Simulation summary

## InGa4P5 (space group Imm2), (100) surface, 5.9 Å film
HSE06@PBE results
EA: 4.62 eV

## PbGe (space group F-43m)
r2SCAN meta-GGA results
calculated band-gap energy: 0.00 eV